Computed values

* Pd3Cu4 intermetallic in R-3m, no. 166, slab: large: RPBE adsorption energy of atomic fluorine at the GGA-RPBE level 0.29 eV
* Cu13Be3Ge2 (copper beryllium germanide) in P-6m2, no. 187, (0001) surface plane: RPBE adsorption energy of atomic fluorine at the GGA-RPBE level -1.38 eV
* Pt2Hf7N6 in R-3m, (0001) surface, slab: large: RPBE adsorption energy of atomic fluorine at the GGA-RPBE level 0.30 eV
* Ta11Ti9Ge8C16 (0001) in R-3m, no. 166, slab: large: RPBE adsorption energy of atomic fluorine at the GGA-RPBE level -0.18 eV
* ordered Hf0.5Zr0.5C (10-14) in R-3m, no. 166, slab: large: RPBE adsorption energy of atomic fluorine at the GGA-RPBE level -0.69 eV